Calculated properties

| formula | theory | remark | result |
|---|---|---|---|
| isolated Mo adatom at an Co-alloyed close-packed step edge on Mo(110) (Co in alternate edge sites) | transition-state theory on PBEsol | the same calculation in r2SCAN+rVV10 missed its lab check on barriers; the added element's arrangement is assumed | terrace hopping rate per path at 25 °C 3.2 s⁻¹; terrace hopping rate per path at 100 °C 750 s⁻¹; terrace hopping rate per path at 250 °C 390000 s⁻¹; terrace hopping rate per path at 400 °C 1.2e+07 s⁻¹ |
| a single Cu adatom at a B step (with a triangular microfacet), with Mg in every second site of its edge, of Cu(111) | transition-state theory on RPBE with r²SCAN+rVV10's prefactor | the same calculation in r2SCAN+rVV10 missed its lab check on barriers; the adatom is metastable, as it's lower once it enters or rearranges the surface; the added element's arrangement is assumed; only a scale, as the barrier is under 3 kT | terrace hopping rate per path at 100 °C 1.4e+11 s⁻¹; terrace hopping rate per path at 250 °C 3.1e+11 s⁻¹; terrace hopping rate per path at 400 °C 4.7e+11 s⁻¹ |
| Ru adatom at a close-packed Ir(100) step | transition-state theory on RPBE with r²SCAN+rVV10's prefactor | the same calculation in r2SCAN+rVV10 missed its lab check on barriers; functionals disagree on its spin | terrace hopping rate per path at 25 °C 2.6e-05 s⁻¹; terrace hopping rate per path at 100 °C 0.071 s⁻¹; terrace hopping rate per path at 250 °C 580 s⁻¹; terrace hopping rate per path at 400 °C 85000 s⁻¹ |
| lone Mo adatom on stepped Pt(111) at the B step (triangular microfacet) | transition-state theory on RPBE with PBEsol's prefactor | the same calculation in r2SCAN+rVV10 missed its lab check on barriers; the adatom is metastable, as it's lower once it enters or rearranges the surface | terrace hopping rate per path at 25 °C 9.6e+06 s⁻¹; terrace hopping rate per path at 100 °C 1.4e+08 s⁻¹; terrace hopping rate per path at 250 °C 2.8e+09 s⁻¹; terrace hopping rate per path at 400 °C 1.5e+10 s⁻¹ |
| a single Ru adatom at an A step (with a square microfacet), with Cu in every third site of its edge, of Ru(0001) | transition-state theory on r²SCAN+rVV10 with PBEsol's prefactor | this method missed its lab check on barriers; the program warned about an electronic state; the slab's magnetism may be an artefact; the added element's arrangement is assumed | terrace hopping rate per path at 25 °C 21 s⁻¹; terrace hopping rate per path at 100 °C 3800 s⁻¹; terrace hopping rate per path at 250 °C 1.4e+06 s⁻¹; terrace hopping rate per path at 400 °C 3.7e+07 s⁻¹ |
| W monomer at a step with a close-packed edge row on W(110) | transition-state theory on r²SCAN+rVV10 | this method missed its lab check on barriers; the slab's magnetism may be an artefact | terrace hopping rate per path at 25 °C 3.6e-05 s⁻¹; terrace hopping rate per path at 100 °C 0.080 s⁻¹; terrace hopping rate per path at 250 °C 520 s⁻¹; terrace hopping rate per path at 400 °C 67000 s⁻¹ |
| a single Rh adatom at an A step (with a square microfacet), with Al in every second site of its edge, of Rh(111) | transition-state theory on r²SCAN+rVV10 with PBEsol's prefactor | this method missed its lab check on barriers; the slab's magnetism may be an artefact; the added element's arrangement is assumed; only a scale, as the barrier is under 3 kT | terrace hopping rate per path at 400 °C 1.9e+11 s⁻¹ |
| a single Au adatom at an A step (with a square microfacet) of Au(111) | transition-state theory on PBEsol with r²SCAN+rVV10's prefactor | the same calculation in r2SCAN+rVV10 missed its lab check on barriers; only a scale, as the barrier is under 3 kT | terrace hopping rate per path at 400 °C 1.1e+11 s⁻¹ |
| Ag monomer at a B step, the kind with triangular microfacets, on Ag(111) | transition-state theory on RPBE with r²SCAN+rVV10's prefactor | the same calculation in r2SCAN+rVV10 missed its lab check on barriers; only a scale, as the barrier is under 3 kT | terrace hopping rate per path at 25 °C 1.5e+11 s⁻¹; terrace hopping rate per path at 100 °C 2.3e+11 s⁻¹; terrace hopping rate per path at 250 °C 3.9e+11 s⁻¹; terrace hopping rate per path at 400 °C 5.1e+11 s⁻¹ |
| single Al adatom at an In-substituted B-type step of Al(111), with every second edge atom replaced by In | transition-state theory on PBEsol with r²SCAN+rVV10's prefactor | the same calculation in r2SCAN+rVV10 missed its lab check on barriers; the adatom is metastable, as it's lower once it enters or rearranges the surface; the added element's arrangement is assumed; only a scale, as the barrier is under 3 kT | terrace hopping rate per path at 25 °C 1.8e+11 s⁻¹; terrace hopping rate per path at 100 °C 3e+11 s⁻¹; terrace hopping rate per path at 250 °C 5.7e+11 s⁻¹; terrace hopping rate per path at 400 °C 8.1e+11 s⁻¹ |
| a single Co adatom at a B step (with a triangular microfacet) of Co(0001) | transition-state theory on RPBE | the same calculation in r2SCAN+rVV10 missed its lab check on barriers | terrace hopping rate per path at 25 °C 4.2e+10 s⁻¹; terrace hopping rate per path at 100 °C 9.5e+10 s⁻¹ |